First-principles data

## gas-phase dissociative ionization e⁻ + Te(SMe)2 → Te(SMe)⁺ + SMe + 2 e⁻
PBE0-D3(BJ)//ωB97X-D3(BJ) results
remark: not checked against measurements; a ground state's spin is unsure
thermochemical reaction threshold ΔE(0 K): 10.28 eV